Relaxed structures from a DFT study of interstitial O near the interface of amorphous SiO2 on monolayer MoS2

They can include metastable forms and reference structures, such as a clean host or a free molecule. Learned potentials proposed many of the starting structures, and made any amorphous part.

A periodic cell (H8Mo16O87S32Si41), relaxed in r2SCAN+rVV10:
184
Lattice="12.6898 0 0 0 10.9897 0 0 0 22.2049" pbc="T T T"
S 2.6 2.649 1.523
S 5.769 2.643 1.523
S 8.943 2.637 1.513
S 12.119 2.643 1.51
S 1.018 5.398 1.517
S 4.184 5.391 1.527
S 7.351 5.385 1.52
S 10.529 5.393 1.509
S 2.606 8.141 1.55
S 5.769 8.141 1.525
S 8.944 8.148 1.521
S 12.106 8.134 1.53
S 1.013 10.889 1.529
S 4.181 10.887 1.529
S 7.351 10.885 1.521
S 10.53 10.879 1.515
Mo 1.014 1.732 3.077
Mo 4.185 1.731 3.081
Mo 7.358 1.728 3.076
Mo 10.53 1.726 3.069
Mo 2.599 4.477 3.083
Mo 5.769 4.473 3.081
Mo 8.946 4.469 3.067
Mo 12.116 4.48 3.062
Mo 1.008 7.221 3.084
Mo 4.191 7.217 3.087
Mo 7.363 7.222 3.071
Mo 10.523 7.221 3.075
Mo 2.598 9.979 3.093
Mo 5.769 9.974 3.084
Mo 8.94 9.968 3.076
Mo 12.114 9.97 3.079
S 2.597 2.645 4.639
S 5.774 2.642 4.639
S 8.949 2.642 4.63
S 12.115 2.657 4.61
S 1.003 5.388 4.637
S 4.186 5.387 4.643
S 7.364 5.388 4.629
S 10.526 5.386 4.619
S 2.597 8.139 4.643
S 5.784 8.133 4.63
S 8.939 8.135 4.633
S 12.108 8.136 4.639
S 1.005 10.895 4.644
S 4.185 10.897 4.643
S 7.358 10.89 4.638
S 10.522 10.881 4.62
H 4.939 8.387 7.043
O 11.035 1.427 7.126
H 11.816 6.78 7.127
H 10.768 0.584 7.506
O 4.602 9.175 7.478
O 10.979 4.024 7.625
O 11.043 6.705 7.698
H 10.183 8.3 7.687
O 9.637 9.103 7.747
O 0.593 2.752 7.891
Si 11.651 2.612 8.028
O 7.148 9.838 8.012
O 5.075 0.529 8.456
Si 5.596 9.992 8.456
Si 10.869 5.336 8.575
Si 8.367 9.052 8.742
O 3.053 2.17 8.807
O 7.897 7.54 9.107
Si 1.51 2.369 9.184
O 9.394 5.389 9.209
Si 4.494 1.698 9.393
O 5.566 2.902 9.365
O 6.727 5.208 9.358
O 11.351 2.319 9.614
O 12.032 5.233 9.686
Si 8.032 6.075 9.748
O 0.872 0.964 9.762
O 4.114 4.994 9.819
O 5.551 9.466 9.984
Si 5.572 4.344 10.08
O 8.722 9.784 10.138
O 1.744 6.073 10.216
O 1.292 3.512 10.334
O 11.142 10.818 10.399
Si 12.09 1.139 10.453
O 3.965 7.486 10.495
Si 0.626 4.967 10.62
Si 3.282 6.056 10.694
O 4.327 1.301 10.953
Si 9.648 10.718 11.039
O 9.018 1.234 11.114
Si 4.551 8.848 11.078
O 8.064 6.045 11.37
O 3.348 9.902 11.384
O 5.734 4.285 11.701
O 12.387 1.56 11.99
O 10.529 5.97 11.974
Si 3.658 0.355 12.077
O 9.071 3.668 12.178
O 0.233 5.158 12.197
Si 9.102 5.293 12.348
O 3.375 5.544 12.286
O 6.888 2.137 12.392
Si 8.512 2.154 12.354
O 5.428 8.653 12.433
O 2.318 1.085 12.601
O 0.571 10.146 12.569
O 9.717 10.13 12.557
O 2.618 6.717 12.755
Si 0.767 0.739 12.89
Si 11.854 6.177 12.882
O 12.413 7.699 12.873
Si 5.929 3.306 12.972
O 4.719 0.04 13.273
Si 5.756 9.803 13.537
O 7.27 10.331 13.461
O 4.528 2.801 13.634
Si 0.441 8.929 13.619
O 8.987 1.366 13.708
Si 8.806 10.731 13.773
O 8.823 5.645 13.893
O 6.737 3.986 14.216
O 1.922 8.526 14.179
O 0.41 1.038 14.431
O 11.374 5.929 14.421
Si 2.551 7.052 14.359
O 12.36 9.534 14.926
Si 9.876 6.07 15.044
O 4.02 6.979 15.037
O 5.559 9.155 14.999
Si 3.922 2.914 15.145
O 2.689 3.943 15.166
O 1.48 6.165 15.188
O 9.278 10.153 15.185
O 9.372 7.541 15.498
Si 0.08 10.955 15.604
O 3.372 1.497 15.7
Si 6.65 3.77 15.825
Si 4.79 8.09 15.93
O 5.084 3.478 16.137
Si 1.761 4.862 16.11
O 7.524 2.487 16.336
O 9.82 5.054 16.3
Si 9.245 8.956 16.265
O 11.587 0.562 16.486
O 1.431 10.823 16.493
O 0.428 4.055 16.593
O 7.232 5.048 16.647
O 3.635 8.865 16.755
Si 2.517 0.943 16.96
O 5.86 7.515 17.018
O 7.872 9.161 17.134
O 10.542 9.042 17.212
Si 8.669 5.057 17.442
O 2.531 5.331 17.465
O 9.449 1.294 17.726
O 1.752 2.129 17.744
Si 8.176 2.266 17.821
Si 11.02 1.026 17.92
O 3.537 0.235 17.993
Si 0.51 3.157 17.967
Si 6.643 8.552 18.022
Si 3.825 9.643 18.163
O 11.842 2.367 18.34
O 8.703 3.718 18.347
O 8.953 6.353 18.34
O 5.432 9.547 18.535
H 6.545 0.955 18.683
Si 11.122 9.212 18.709
O 12.652 8.673 18.761
O 7.079 1.731 18.878
Si 2.094 5.301 19.045
O 11.18 10.817 19.011
O 0.926 4.161 19.17
O 2.719 9.024 19.164
O 7.34 8.008 19.379
O 1.521 6.723 19.503
Si 8.821 7.348 19.616
Si 1.309 8.317 19.608
O 10.064 8.403 19.654
H 3.836 4.16 19.872
O 3.366 4.988 19.992
O 8.883 6.569 21.022
O 0.968 8.806 21.106
H 8.143 6.021 21.299
H 1.665 8.719 21.767

A periodic cell (H8Mo16O87S32Si41), relaxed in r2SCAN+rVV10:
184
Lattice="12.6898 0 0 0 10.9897 0 0 0 22.2049" pbc="T T T"
S 0.805 0.091 1.466
S 3.972 0.096 1.465
S 7.142 0.095 1.462
S 10.322 0.086 1.455
S 5.566 2.846 1.466
S 8.737 2.839 1.461
S 11.911 2.843 1.455
S 2.391 2.851 1.462
S 0.811 5.597 1.468
S 3.979 5.589 1.478
S 7.144 5.58 1.481
S 10.327 5.587 1.468
S 2.407 8.331 1.514
S 5.563 8.333 1.476
S 8.737 8.337 1.466
S 11.903 8.328 1.475
Mo 0.808 1.927 3.015
Mo 3.978 1.931 3.016
Mo 7.152 1.925 3.021
Mo 10.324 1.921 3.013
Mo 2.392 4.675 3.031
Mo 5.561 4.669 3.034
Mo 8.743 4.666 3.023
Mo 11.912 4.677 3.016
Mo 0.8 7.418 3.038
Mo 3.987 7.412 3.043
Mo 7.158 7.419 3.025
Mo 10.318 7.418 3.026
Mo 2.391 10.179 3.034
Mo 5.559 10.174 3.025
Mo 8.729 10.163 3.014
Mo 11.907 10.165 3.021
S 0.797 0.102 4.584
S 3.975 0.114 4.575
S 7.149 0.095 4.58
S 10.306 0.082 4.554
S 2.39 2.838 4.579
S 5.565 2.835 4.583
S 8.745 2.833 4.579
S 11.913 2.85 4.551
S 0.798 5.585 4.59
S 3.978 5.58 4.596
S 7.158 5.584 4.583
S 10.323 5.584 4.577
S 2.392 8.342 4.594
S 5.576 8.336 4.579
S 8.734 8.337 4.582
S 11.9 8.337 4.589
H 4.746 9.016 6.728
O 11.204 1.373 6.979
H 11.805 6.753 7.244
H 10.662 0.658 7.33
O 4.53 9.745 7.319
O 11.024 4.001 7.573
O 11.032 6.67 7.812
H 10.179 8.377 7.776
O 9.597 9.154 7.813
Si 11.691 2.573 7.94
O 0.639 2.695 7.92
O 7.097 9.804 8.07
Si 5.56 10.064 8.517
Si 10.844 5.25 8.602
Si 8.319 9.018 8.793
O 5.276 0.591 8.989
O 3.029 1.988 8.989
O 7.974 7.475 9.115
O 9.348 5.25 9.2
Si 1.469 2.24 9.253
O 11.25 2.212 9.477
O 5.376 3.123 9.506
O 6.657 5.288 9.481
Si 4.485 1.802 9.682
O 11.971 5.077 9.744
O 0.754 0.851 9.761
Si 8.051 6.027 9.793
O 5.342 9.091 9.786
O 8.571 9.704 10.242
O 11.017 10.657 10.179
Si 11.922 0.999 10.314
Si 5.52 4.508 10.314
O 4.113 5.282 10.261
O 1.228 3.379 10.392
O 1.633 5.971 10.394
Si 0.551 4.813 10.697
O 3.444 7.731 10.896
Si 9.624 10.614 11.021
O 9.047 1.151 11.132
Si 3.074 6.191 11.078
Si 4.471 8.921 11.117
O 4.332 1.658 11.297
O 8.145 5.976 11.414
O 3.566 10.224 11.435
O 11.992 1.345 11.901
O 5.845 4.363 11.902
O 10.586 5.981 11.978
O 9.229 3.6 12.2
O 0.181 4.968 12.283
O 5.514 8.68 12.344
Si 3.95 0.508 12.354
Si 8.637 2.096 12.388
Si 9.207 5.23 12.371
O 1.769 1.607 12.472
O 7.017 2.161 12.458
O 0.728 10.111 12.51
O 9.889 10.065 12.533
O 3.045 5.86 12.672
O 12.58 7.615 12.677
Si 0.442 0.692 12.838
Si 11.92 6.152 12.873
Si 6.113 3.334 13.11
O 5.107 0.063 13.381
O 2.743 0.965 13.383
Si 0.726 8.772 13.432
Si 5.958 9.684 13.542
O 7.505 10.088 13.508
O 9.103 1.267 13.723
O 2.229 8.184 13.683
O 4.752 2.813 13.818
Si 9.002 10.626 13.787
O 8.968 5.55 13.929
Si 2.761 6.684 14.037
O 6.964 3.979 14.339
O 0.032 0.835 14.383
O 11.483 6.053 14.43
O 4.157 6.755 14.875
O 5.635 8.967 14.937
O 0.086 9.23 14.866
O 1.611 5.969 14.95
Si 9.992 6.046 15.073
O 9.512 10.067 15.199
Si 4.185 2.912 15.338
O 2.858 3.797 15.34
O 9.371 7.463 15.536
Si 0.291 10.703 15.529
Si 4.85 7.869 15.816
O 3.867 1.459 15.95
Si 6.879 3.764 15.946
Si 1.822 4.798 16.056
O 1.805 10.801 16.069
O 5.303 3.619 16.288
O 10.082 5.022 16.32
Si 9.274 8.888 16.283
O 7.671 2.403 16.378
O 0.53 3.914 16.529
O 11.979 0.053 16.709
O 3.688 8.621 16.657
O 7.539 4.971 16.806
Si 2.752 0.807 16.912
O 5.939 7.299 16.891
O 7.833 9.12 17.025
O 10.474 8.896 17.34
O 2.436 5.451 17.416
O 9.702 1.094 17.466
Si 9.009 4.908 17.527
O 1.873 1.94 17.65
Si 8.473 2.091 17.765
Si 11.217 0.785 17.917
Si 0.649 2.981 17.88
Si 6.687 8.347 17.906
O 3.529 10.928 18.025
Si 3.846 9.348 18.1
O 11.997 2.167 18.256
O 9.093 3.497 18.308
O 9.311 6.115 18.53
O 5.444 9.246 18.497
H 6.915 0.772 18.722
O 12.662 8.531 18.733
Si 11.136 9.082 18.799
O 7.483 1.522 18.91
Si 2.095 5.233 19.005
O 1.063 3.969 19.095
O 2.745 8.677 19.071
O 11.183 10.685 19.13
O 7.464 7.765 19.196
H 4.042 4.281 19.568
O 1.39 6.529 19.637
Si 1.295 8.142 19.602
Si 8.921 7.195 19.669
O 3.453 4.984 19.849
O 10.129 8.281 19.801
O 0.985 8.795 21.041
O 8.78 6.529 21.126
H 7.966 6.075 21.364
H 1.661 8.72 21.728

A periodic cell (H8Mo16O87S32Si41, charge -1, net moment 1 μB), relaxed in r2SCAN+rVV10:
184
Lattice="12.6898 0 0 0 10.9897 0 0 0 22.2049" pbc="T T T"
S 2.435 2.722 1.593
S 5.604 2.716 1.598
S 8.774 2.71 1.586
S 11.951 2.716 1.579
S 0.851 5.47 1.592
S 4.018 5.463 1.605
S 7.182 5.455 1.601
S 10.363 5.465 1.584
S 2.444 8.211 1.627
S 5.603 8.211 1.601
S 8.776 8.219 1.595
S 11.943 8.206 1.597
S 0.848 10.956 1.593
S 4.016 10.959 1.601
S 7.183 10.957 1.596
S 10.36 10.95 1.583
Mo 0.848 1.801 3.143
Mo 10.364 1.796 3.139
Mo 8.781 4.541 3.143
Mo 11.948 4.552 3.137
Mo 7.196 7.294 3.147
Mo 10.357 7.293 3.149
Mo 8.773 10.04 3.149
Mo 11.947 10.042 3.146
Mo 4.018 1.802 3.152
Mo 7.192 1.799 3.152
Mo 2.431 4.548 3.158
Mo 5.602 4.543 3.16
Mo 0.841 7.294 3.157
Mo 4.026 7.289 3.166
Mo 5.602 10.045 3.159
Mo 2.432 10.052 3.163
S 2.429 2.713 4.709
S 5.606 2.711 4.715
S 8.786 2.712 4.705
S 11.951 2.725 4.675
S 0.835 5.461 4.712
S 4.017 5.457 4.72
S 7.198 5.459 4.706
S 10.358 5.458 4.695
S 2.43 8.213 4.718
S 5.618 8.206 4.708
S 8.773 8.207 4.709
S 11.941 8.214 4.707
S 0.836 10.967 4.712
S 4.017 10.969 4.715
S 7.191 10.961 4.712
S 10.355 10.953 4.689
O 11.062 1.402 7.184
H 12.072 6.865 7.307
H 4.827 8.545 7.318
O 4.71 9.47 7.548
H 10.848 0.553 7.584
O 11.15 4.013 7.601
O 11.196 6.702 7.671
H 10.341 8.34 7.689
O 0.707 2.635 7.823
O 9.81 9.153 7.761
Si 11.768 2.584 8.03
O 7.32 9.872 8.028
Si 5.803 10.14 8.54
O 5.397 0.706 8.642
Si 11.022 5.327 8.553
O 3.195 2.121 8.753
Si 8.537 9.076 8.759
Si 1.646 2.338 9.13
O 9.523 5.352 9.125
O 8.118 7.553 9.109
Si 4.63 1.849 9.482
O 5.618 3.117 9.472
O 11.497 2.349 9.63
O 6.872 5.334 9.553
O 12.176 5.261 9.663
O 0.993 0.971 9.785
Si 8.263 6.109 9.806
O 5.771 9.521 10.031
O 4.261 5.202 10.104
O 1.476 3.559 10.177
O 1.869 6.155 10.198
O 8.855 9.787 10.166
Si 5.696 4.508 10.285
O 3.932 7.732 10.393
O 11.217 10.868 10.424
Si 12.21 1.158 10.48
Si 0.798 4.989 10.575
Si 3.341 6.305 10.832
Si 4.632 9.004 11.045
O 4.364 1.557 11.052
Si 9.739 10.733 11.095
O 9.033 1.213 11.181
O 3.494 10.134 11.256
O 8.498 6.112 11.4
O 5.933 4.398 11.889
O 12.488 1.523 12.026
Si 3.741 0.503 12.11
O 0.558 5.06 12.144
O 9.063 3.613 12.242
O 10.874 5.557 12.284
Si 8.516 2.113 12.434
O 3.396 6.164 12.441
O 5.395 8.711 12.447
O 6.891 2.124 12.493
Si 9.334 5.203 12.455
O 0.664 10.046 12.495
O 9.789 10.126 12.604
O 2.359 1.079 12.696
O 12.664 7.477 12.804
Si 0.82 0.623 12.912
Si 6.011 3.341 13.111
Si 12.213 5.911 13.178
O 4.806 0.129 13.28
Si 0.765 8.717 13.441
O 7.31 10.264 13.486
O 2.365 8.356 13.556
Si 5.762 9.836 13.569
O 4.556 2.923 13.702
O 8.992 1.315 13.781
Si 2.913 6.837 13.842
Si 8.84 10.679 13.816
O 8.886 5.61 13.943
O 0.397 0.816 14.446
O 6.825 3.92 14.397
O 12.448 4.739 14.414
O 1.666 6.093 14.481
O 11.297 6.53 14.643
O 4.217 6.874 14.831
O 0.177 9.206 14.894
O 5.486 9.209 15.021
O 2.573 3.946 15.149
Si 9.787 6.18 15.149
Si 3.865 3.035 15.186
O 9.29 10.075 15.225
Si 1.176 4.794 15.507
O 8.962 7.489 15.64
Si 0.327 10.659 15.592
O 3.508 1.558 15.742
Si 4.809 7.981 15.837
Si 6.615 3.729 15.994
O 4.999 3.668 16.212
O 0.422 3.496 16.337
O 9.861 5.08 16.339
Si 9.081 8.933 16.343
O 1.718 10.702 16.401
O 7.34 2.347 16.487
O 11.82 0.061 16.573
O 3.623 8.596 16.753
O 7.298 4.92 16.864
O 1.351 5.759 16.855
O 5.939 7.421 16.877
Si 2.706 0.862 16.96
O 7.743 9.275 17.218
O 9.614 1.183 17.33
O 10.383 8.83 17.279
Si 8.795 4.891 17.54
Si 11.107 0.798 17.816
Si 8.324 2.048 17.76
Si 0.598 2.912 17.814
H 3.864 4.748 17.795
O 3.752 0.061 17.898
O 1.894 1.916 17.858
Si 6.598 8.405 18.005
Si 3.793 9.448 18.123
O 11.972 2.075 18.291
O 8.912 3.47 18.296
Si 1.781 5.425 18.374
O 3.388 5.197 18.503
O 9.113 6.054 18.592
O 5.338 9.225 18.641
H 6.735 0.795 18.731
Si 11 9.091 18.749
O 12.548 8.625 18.764
O 0.925 4.113 18.858
O 7.494 1.339 18.954
O 10.969 10.695 19.025
O 2.585 9.003 19.099
O 7.35 7.755 19.277
O 1.441 6.638 19.381
Si 1.221 8.222 19.55
Si 8.813 7.18 19.704
O 10.02 8.27 19.764
O 0.92 8.618 21.091
O 8.737 6.561 21.194
H 7.999 5.981 21.403
H 1.648 8.537 21.717

A periodic cell (H8Mo16O87S32Si41), relaxed in r2SCAN+rVV10:
184
Lattice="12.6898 0 0 0 10.9897 0 0 0 22.2049" pbc="T T T"
S 0.717 0.008 1.505
S 3.891 0.01 1.5
S 7.065 0.01 1.506
S 10.237 0.003 1.504
S 2.307 2.764 1.499
S 5.486 2.759 1.502
S 8.656 2.753 1.505
S 11.826 2.758 1.5
S 0.724 5.51 1.508
S 3.894 5.501 1.508
S 7.069 5.498 1.513
S 10.247 5.503 1.514
S 2.315 8.248 1.535
S 5.484 8.249 1.509
S 11.817 8.246 1.516
S 8.659 8.263 1.518
Mo 0.726 1.841 3.056
Mo 3.895 1.845 3.052
Mo 7.069 1.841 3.063
Mo 10.241 1.837 3.06
Mo 2.31 4.589 3.066
Mo 5.48 4.585 3.064
Mo 8.66 4.581 3.064
Mo 11.829 4.59 3.061
Mo 0.718 7.334 3.072
Mo 3.9 7.327 3.068
Mo 7.077 7.335 3.062
Mo 10.236 7.334 3.073
Mo 2.308 10.093 3.066
Mo 5.477 10.089 3.061
Mo 8.648 10.082 3.068
Mo 11.824 10.082 3.066
S 0.72 0.016 4.623
S 3.89 0.026 4.611
S 7.06 0.012 4.623
S 10.229 0.003 4.609
S 2.311 2.754 4.615
S 5.479 2.754 4.619
S 8.659 2.75 4.623
S 11.833 2.761 4.598
S 0.72 5.502 4.628
S 3.897 5.498 4.625
S 7.072 5.499 4.619
S 10.238 5.496 4.621
S 5.489 8.246 4.605
S 2.312 8.256 4.624
S 8.65 8.251 4.631
S 11.822 8.253 4.63
H 4.927 8.93 6.779
O 11.162 1.279 7.112
H 11.896 6.632 7.104
O 4.747 9.71 7.315
H 10.883 0.437 7.493
O 11.102 3.888 7.602
O 11.136 6.58 7.695
H 10.388 8.391 7.715
O 0.737 2.58 7.817
O 9.872 9.208 7.816
Si 11.791 2.474 7.989
O 7.335 9.834 8.019
Si 5.8 10.098 8.473
Si 10.962 5.199 8.553
O 5.511 0.652 8.846
O 3.233 2.004 8.778
Si 8.565 9.086 8.768
Si 1.673 2.209 9.104
O 8.219 7.542 9.092
O 9.481 5.25 9.189
O 5.566 3.179 9.418
Si 4.678 1.844 9.523
O 6.783 5.398 9.476
O 11.522 2.205 9.586
O 1.024 0.83 9.726
O 12.138 5.081 9.657
Si 8.212 6.088 9.766
O 5.609 9.184 9.793
O 1.481 3.395 10.208
O 4.221 5.246 10.237
O 8.808 9.831 10.184
Si 5.665 4.545 10.272
Si 12.25 1.022 10.429
O 1.775 6.005 10.37
O 11.269 10.725 10.418
Si 0.739 4.784 10.57
O 3.65 7.727 10.731
Si 3.227 6.222 11.034
Si 4.598 8.969 11.019
O 4.458 1.667 11.121
Si 9.786 10.71 11.091
O 9.225 1.254 11.185
O 3.611 10.236 11.195
O 8.308 6.067 11.38
O 5.975 4.39 11.866
O 12.546 1.431 11.968
O 10.739 5.962 12.03
Si 3.838 0.559 12.117
O 0.349 4.827 12.153
O 9.285 3.685 12.283
O 7.093 2.19 12.45
Si 8.716 2.172 12.427
Si 9.305 5.314 12.394
O 5.501 8.763 12.355
O 0.835 10.011 12.492
O 3.215 5.966 12.647
O 9.837 10.113 12.607
O 2.435 1.114 12.679
Si 12.132 5.981 12.833
O 0.085 7.46 12.764
Si 0.916 0.608 12.873
Si 6.143 3.34 13.079
O 4.853 0.113 13.302
O 7.372 10.358 13.439
Si 0.836 8.71 13.459
Si 5.854 9.843 13.518
O 4.735 2.79 13.684
O 2.383 8.251 13.71
O 9.144 1.348 13.775
Si 8.905 10.72 13.805
O 8.935 5.729 13.898
Si 2.929 6.753 14.038
O 0.486 0.814 14.408
O 6.905 3.97 14.381
O 11.829 5.502 14.394
O 1.761 6.048 14.934
O 4.305 6.845 14.904
O 11.215 6.767 14.895
O 5.643 9.142 14.95
O 0.162 9.21 14.857
Si 4.088 2.811 15.177
O 2.843 3.806 15.17
Si 9.671 6.252 15.218
O 9.291 10.103 15.227
Si 0.321 10.667 15.551
O 3.586 1.354 15.66
O 8.842 7.54 15.725
Si 4.924 8.006 15.846
Si 6.756 3.661 15.972
Si 1.879 4.809 15.978
O 5.188 3.364 16.238
O 9.778 5.081 16.321
O 11.77 0.11 16.448
O 7.622 2.344 16.385
O 0.56 3.957 16.438
Si 9.061 9.006 16.379
O 1.659 10.684 16.451
O 3.735 8.708 16.695
Si 2.709 0.828 16.915
O 7.279 4.873 16.923
O 6.011 7.475 16.941
O 10.398 8.88 17.26
O 7.754 9.4 17.277
O 2.535 5.365 17.362
O 9.645 1.094 17.508
O 1.943 2.056 17.625
Si 8.782 4.896 17.584
Si 11.194 0.786 17.79
Si 8.398 2.062 17.794
Si 0.649 3.031 17.792
O 3.67 0.087 17.978
O 12.025 2.146 18.103
Si 6.642 8.485 18.063
Si 3.824 9.47 18.128
O 8.984 3.482 18.336
O 9.106 6.094 18.588
O 12.614 8.455 18.631
H 6.857 0.716 18.73
Si 11.111 9.058 18.702
O 5.363 9.294 18.674
O 7.398 1.486 18.925
Si 2.122 5.211 18.941
O 0.983 4.037 19.018
O 2.633 8.895 19.046
O 11.257 10.664 18.984
O 7.417 7.851 19.324
O 1.52 6.578 19.519
Si 1.255 8.168 19.528
H 3.93 4.083 19.621
Si 8.873 7.228 19.715
O 10.11 8.289 19.735
O 3.421 4.867 19.841
O 0.852 8.719 20.989
O 8.819 6.596 21.193
H 8.045 6.088 21.455
H 1.501 8.647 21.701

A periodic cell (H8Mo16O87S32Si41, charge -2), relaxed in r2SCAN+rVV10:
184
Lattice="12.6898 0 0 0 10.9897 0 0 0 22.2049" pbc="T T T"
S 2.45 2.719 1.591
S 5.618 2.714 1.596
S 8.789 2.709 1.583
S 11.966 2.715 1.576
S 0.865 5.467 1.587
S 4.033 5.461 1.601
S 7.195 5.453 1.597
S 10.378 5.462 1.58
S 2.456 8.21 1.618
S 5.616 8.21 1.594
S 8.79 8.216 1.586
S 11.958 8.204 1.588
S 10.374 10.949 1.577
S 0.863 10.955 1.588
S 4.031 10.957 1.598
S 7.198 10.955 1.592
Mo 0.862 1.8 3.14
Mo 7.207 1.797 3.148
Mo 10.378 1.794 3.135
Mo 8.795 4.54 3.139
Mo 11.963 4.55 3.134
Mo 7.209 7.293 3.14
Mo 10.372 7.292 3.142
Mo 8.788 10.037 3.143
Mo 11.962 10.04 3.138
Mo 4.033 1.8 3.151
Mo 2.445 4.547 3.153
Mo 5.616 4.541 3.157
Mo 0.855 7.293 3.15
Mo 4.04 7.29 3.16
Mo 2.446 10.049 3.159
Mo 5.617 10.041 3.155
S 2.442 2.712 4.707
S 5.621 2.709 4.712
S 8.801 2.71 4.701
S 11.965 2.722 4.673
S 0.85 5.46 4.707
S 4.031 5.457 4.716
S 7.213 5.46 4.702
S 10.373 5.459 4.691
S 2.444 8.21 4.712
S 5.632 8.204 4.705
S 8.788 8.205 4.701
S 11.956 8.213 4.701
S 0.85 10.964 4.706
S 4.032 10.964 4.713
S 7.207 10.957 4.708
S 10.371 10.95 4.685
O 11.045 1.424 7.192
H 10.816 0.59 7.617
O 11.147 4.032 7.597
H 12.161 6.987 7.571
O 4.708 9.416 7.58
O 11.239 6.727 7.665
H 10.309 8.334 7.68
H 4.636 8.461 7.661
O 9.773 9.145 7.741
O 0.693 2.645 7.818
Si 11.758 2.605 8.043
O 7.308 9.914 8.047
O 5.356 0.701 8.623
Si 11.022 5.351 8.55
Si 5.785 10.14 8.562
O 3.173 2.139 8.742
Si 8.513 9.078 8.761
O 9.496 5.38 9.046
Si 1.627 2.366 9.139
O 8.06 7.557 9.069
Si 4.601 1.85 9.475
O 5.601 3.109 9.462
O 6.861 5.318 9.543
O 11.489 2.365 9.64
O 12.165 5.29 9.661
O 0.981 0.988 9.78
Si 8.245 6.113 9.773
O 5.766 9.524 10.05
O 4.25 5.203 10.083
O 1.45 3.584 10.172
O 1.858 6.16 10.213
O 8.865 9.752 10.177
Si 5.679 4.501 10.282
O 3.94 7.724 10.377
O 11.197 10.881 10.391
Si 12.201 1.163 10.486
Si 0.764 5.011 10.629
Si 3.332 6.299 10.839
O 4.331 1.548 11.039
Si 4.622 8.992 11.06
Si 9.732 10.735 11.093
O 8.999 1.203 11.154
O 3.485 10.124 11.246
O 8.523 6.141 11.348
O 5.905 4.38 11.883
O 12.472 1.478 12.039
Si 3.723 0.492 12.108
O 8.95 3.627 12.191
O 0.506 5.052 12.169
O 10.848 5.434 12.321
Si 8.462 2.115 12.399
O 3.435 6.161 12.438
O 6.835 2.087 12.453
Si 9.287 5.206 12.451
O 5.391 8.707 12.457
O 0.674 10.003 12.51
O 9.81 10.158 12.61
O 2.341 1.06 12.692
O 0.085 7.408 12.827
Si 0.809 0.578 12.924
Si 5.976 3.31 13.1
O 4.801 0.125 13.265
Si 12.131 5.905 13.298
O 7.321 10.28 13.412
O 2.45 8.371 13.542
Si 0.827 8.664 13.457
Si 5.78 9.849 13.557
O 4.523 2.908 13.7
O 8.963 1.344 13.752
Si 8.834 10.706 13.805
O 8.736 5.656 13.891
Si 3.001 6.851 13.858
O 6.819 3.853 14.377
O 11.05 6.803 14.411
O 0.401 0.773 14.46
O 12.534 4.861 14.514
O 1.853 6.135 14.628
O 4.378 6.922 14.759
O 0.262 9.161 14.919
Si 9.68 6.336 15.031
O 5.569 9.263 15.036
Si 3.847 3.016 15.2
O 2.559 3.907 15.207
O 9.233 10.131 15.241
Si 1.145 4.803 15.507
O 8.755 7.56 15.617
Si 0.356 10.616 15.606
O 3.53 1.524 15.757
Si 4.892 8.007 15.817
Si 6.62 3.692 15.977
O 5.012 3.628 16.211
O 9.834 5.235 16.236
Si 9.001 8.97 16.341
O 0.434 3.445 16.375
O 1.725 10.701 16.447
O 7.373 2.324 16.479
O 11.826 10.978 16.575
O 3.676 8.597 16.714
O 7.292 4.898 16.83
O 1.291 5.723 16.919
O 5.989 7.449 16.894
Si 2.727 0.856 16.987
O 9.649 1.159 17.326
O 10.315 8.792 17.259
O 7.715 9.362 17.288
Si 8.817 4.942 17.437
Si 8.397 2.086 17.731
Si 11.135 0.75 17.815
Si 0.62 2.877 17.837
H 3.823 4.748 17.818
O 3.766 0.034 17.921
O 1.945 1.908 17.91
Si 6.598 8.431 18.044
Si 3.789 9.418 18.106
O 9.029 3.515 18.171
O 12.02 1.992 18.327
Si 1.743 5.384 18.413
O 3.358 5.172 18.548
O 9.074 6.061 18.558
O 12.524 8.559 18.709
Si 10.981 9.043 18.708
O 5.307 9.185 18.695
H 6.895 0.832 18.806
O 0.917 4.06 18.922
O 7.582 1.476 18.997
O 2.559 8.943 19.043
O 10.965 10.639 19.016
O 7.357 7.781 19.316
O 1.408 6.593 19.445
Si 1.192 8.183 19.515
Si 8.815 7.162 19.69
O 10.033 8.234 19.767
O 0.896 8.658 21.045
O 8.746 6.511 21.175
H 8.046 5.871 21.327
H 1.649 8.631 21.642
